Calculated properties

Within the study of adsorption in HSE06+D4 (starting from r2SCAN's structures), the (010) surface plane of copper iron sulfide (CuFeS2) (Pmc21) (slab: large) is found to have a HSE06-D4 adsorption energy of CO of -0.61 eV.

the (103) I2Pd2Se surface (I41/amd) (slab: large) was studied in the study of adsorption in HSE06+D4 (starting from r2SCAN's structures), where its HSE06-D4 adsorption energy of CO equals -1.42 eV.

Within the study of adsorption in HSE06+D4 (starting from r2SCAN+rVV10's structures), the (131) HfNa2Te3 surface (C2/m) (slab: large) is found to have a HSE06-D4 adsorption energy of CO of -0.76 eV.

the (112) ordered Cd0.5Zn0.5S surface (P-4m2) was studied in the study of adsorption in HSE06+D4 (starting from r2SCAN's structures), where its HSE06-D4 adsorption energy of CO equals -0.39 eV.